Computed values

| Crystal | Symmetry | System | Method | Remark | Result |
|---|---|---|---|---|---|
| Au5SiSb | P4/mmm | - | vdW-DF2 | - | volume 22 Å³ per atom |
| PbGe2S2Se | Cmc21 | on the lattice of PbSn2S2Se | HSE06 hybrid DFT | - | lowest optical phonon at the zone centre (negative if imaginary) 29.90 cm⁻¹ |
| Mg₃RuNi₂In₃ | P6̄2m, hexagonal | - | DFT (PBEsol) | - | elastic constant C33 88.19 GPa; elastic constant C44 31.78 GPa; Poisson's ratio (Hill average) 0.343; longitudinal speed of sound in a polycrystal 4.305 km/s; transverse speed of sound in a polycrystal 2.104 km/s; elastic Debye temperature 274.6 K |
| Be₂Hg₂STe₃ | Pmm2, orthorhombic | - | AM05 | doubtful: the gap is so narrow that the bands may be inverted | hole mass (harmonic mean over directions) 0.090 m_e |
| L12 Pd3Sn | Pm-3m | - | PET-MAD-S 1.6 (machine-learned potential) | - | lowest optical phonon at the zone centre (negative if imaginary) 107.8 cm⁻¹ |
| VPd₃ | Pm3̄m, cubic | - | DFT (PBEsol) | not the ground state; without LO-TO splitting | highest zone-center phonon 222 cm⁻¹ |
| ZrNbF6 | Fm-3m | on the lattice of TiNbF6 | r2SCAN meta-GGA | - | mean distance to the nearest neighbour 2.010 Å; mean distance from the Zr site to its 6 nearest neighbours 2.009 Å |
| GaBP2 | R3m | +1% biaxial strain in the (0001) plane | GW (G₀W₀@r2SCAN) | - | calculated smallest direct gap 2.037 eV |
| Ga₂Al₅As₂Sb₅ | R3m, rhombohedral | -1.2% uniaxial strain along [0001] | HSE06 hybrid DFT | - | volume 27 Å³ per atom |
| TiAuSi₂ | P4/mmm, tetragonal | - | r2SCAN meta-GGA | - | volume 15 Å³ per atom |
| Mo5Ru3 | Cmmm | on the lattice of Ta5Ru3 | SCAN+rVV10 | - | density of states within about 0.2 eV of the Fermi level 0.936 states/eV per atom |
| CaZn3O4 | R-3m | - | PET-OMat-S (machine-learned potential) | - | shear modulus (Hill average) 44.94 GPa; Young's modulus (Hill average) 122.1 GPa; elastic constant C11 229.8 GPa; elastic constant C12 121.2 GPa; elastic constant C13 87.43 GPa; elastic constant C33 243.0 GPa |
| PdSe₂ (palladium diselenide) | Pa3̄, cubic | +1.5% biaxial strain in the (001) plane | r2SCAN meta-GGA | - | energy relative to the unstrained cell 2.092 meV/atom; mean in-plane stress, positive in tension 0.889 GPa |
| LaLu₃Se₄F₄ | Imm2, orthorhombic | - | DFT (PBEsol) | - | volume 18 Å³ per atom |
| Nb2Ru6B | Fm-3m | - | r2SCAN+SOC | - | density of states within about 0.2 eV of the Fermi level 0.614 states/eV per atom |
| MnIr₃ | P4/mmm, tetragonal | +0.75% biaxial strain in the (110) plane | DFT (PBEsol) | not the ground state | strain normal to the (110) plane -0.350 % |
| Mg₂BeHgZn₂TeS₅ | P1, triclinic | - | PET-OMAD-S (machine-learned potential) | - | shear modulus (Hill average) 25.19 GPa; Young's modulus (Hill average) 66.59 GPa; highest zone-centre vibration of the computed cell 510.4 cm⁻¹; energy of mixing from Mg2BeHgZn2Te6 and Mg2BeHgZn2S6 in the C2 structure 9.679 meV/atom; Poisson's ratio (Hill average) 0.322; longitudinal speed of sound in a polycrystal 4.692 km/s |
| Co3Ag2Ru3 | P3m1 | - | PBEsol+DMFT | not the ground state | largest lasting moment of a d shell in the paramagnet 0.849 μB; largest instantaneous moment of a d shell 1.695 μB; mass enhancement of the quasiparticles 1.852 |
| Hf₂GaC | R3̄m, rhombohedral | - | MS-PBEl | - | formation energy -0.8 eV per atom |
| Sc6In2CN | Fm-3m | - | DFT-LDA | - | density of states within about 0.4 eV of the Fermi level 0.347 states/eV per atom; shear modulus (Hill average) 93.23 GPa; Young's modulus (Hill average) 221.7 GPa; highest zone-centre vibration of the computed cell 544.9 cm⁻¹; energy of mixing from Sc3InN and Sc3InC in the Pm-3m structure -8.672 meV/atom; Poisson's ratio (Hill average) 0.189 |
| Ba₂RhCu₂ | R3̄m, rhombohedral | - | DFT-LDA | - | density of states within about 0.2 eV of the Fermi level 0.758 states/eV per atom |
| CaTaIr₂Al | I4̄m2, tetragonal | on the lattice of CaZrIr2Al | DFT (PBEsol) | - | density of states within about 0.2 eV of the Fermi level 0.648 states/eV per atom; Drude plasma energy (mean over directions) 3.470 eV; Drude plasma energy (in the basal plane) 3.385 eV; Drude plasma energy (along c) 3.633 eV; resistivity times mean free path, ρλ (mean over directions) 14.96 10⁻¹⁶ Ω m²; resistivity times mean free path, ρλ (in the basal plane) 15.88 10⁻¹⁶ Ω m² |
| Mg₂Ge₄Te₂SSe₃ | Cm, monoclinic | - | DFT (PBEsol) | doubtful: the cell and its end members may not have kept one structure | energy of mixing from Mg2Ge4S3Se3 and Mg2Ge4Te3Se3 in the Cm structure -6.214 meV/atom |
| Hg8SeTe7 | P3m1 | - | PET-OMat-S (machine-learned potential) | - | shear modulus (Hill average) 12.54 GPa; Young's modulus (Hill average) 33.27 GPa; elastic constant C11 49.72 GPa; elastic constant C12 26.37 GPa; elastic constant C13 19.82 GPa; elastic constant C33 57.14 GPa |